Calculated properties

| formula | symmetry | system | expt. | functional | remark | result |
|---|---|---|---|---|---|---|
| C15 TiCo2 | Fd-3m | Mg substituting for Co, 1 in 16 | - | DFT (LDA) | doubtful: it includes the strain energy of another functional's geometry | substitution energy 1.83 eV |
| nickel metavanadate (NiV2O6) | #15 | (001) surface, 10.6 Å film | - | DFT (r2SCAN) | - | electron affinity 6.22 eV |
| shcherbinaite (vanadium pentoxide) | - | Ge atom occupying a vanadium lattice site, 1 in 8 | undoped V2O5 (Pmmn): band gap 2.23 eV | TPSSh | - | calculated widest gap near the Fermi level 2.268 eV; calculated gap between filled and empty levels 2.268 eV; net spin moment of the cell 1 μB; largest spin moment on one atom 0.728 μB |
| VFe3Mn2Ge2N2 | #42 | - | - | DFT-PBEsol | doubtful | density 7.874 g/cm³; mean distance to the nearest neighbour 1.992 Å; lattice constant a 7.542 Å; lattice constant b 7.637 Å; lattice constant c 7.347 Å; mean distance from Fe to its 2 nearest neighbours 1.880 Å |
| Ba4Pd5Rh3Cd4 | #8 | - | - | DFT (r2SCAN) | - | calculated band gap 0.00 eV |
| Ti6CSb2 | #189 | neutral native Sb interstitial, 27-atom cell | - | DFT (r2SCAN) | - | largest shift of a host atom 1.865 Å |
| RhNiP | #157 | Se atom occupying a P lattice site (3-fold site), 1 in 9 | - | r2SCAN+SOC | - | density of states within about 0.4 eV of the Fermi level 0.394 states/eV per atom |
| Ti2Ni | I4/mcm | (100) surface, 11.9 Å film | - | hybrid DFT (HSE06) | doubtful: it includes the strain energy of another functional's geometry | surface energy 2.19 J/m² |
| NbW2S3Te3 | Cm | sheet, 3 layers | - | TASK | doubtful | work function 4.76 eV |
| TiAu2Al | #123 | (110) surface, 6.5 Å film | - | DFT (r2SCAN) | - | work function 4.44 eV |
| Hf2Co4Ga3 | #12 | (001) surface, 7.8 Å film | - | DFT-PBEsol | - | work function 4.97 eV |
| Sc2TiZn3 | P4/mmm | - | - | DFT-PBEsol | - | formation energy -0.31 eV per atom |
| Sb4O5Cl2 | #14 | F atom occupying a Cl lattice site, 1 in 8 | - | hybrid DFT (HSE06) | - | substitution energy -1.60 eV |
| In3Al2N5 | #44 | neutral vacant Al site, 30-atom cell, from the pure elements | - | r2SCAN+rVV10 | - | formation energy 9.18 eV |
| RhCoAl2 | #225 | neutral vacant Rh site, 32-atom cell | - | hybrid DFT (HSE06) | - | density of states within about 0.4 eV of the Fermi level 0.199 states/eV per atom |
| MgYAlGe2 | #156 | (11-20) surface, 8.5 Å film | - | PET-OMat-S (machine-learned potential) | - | surface energy 0.89 J/m² |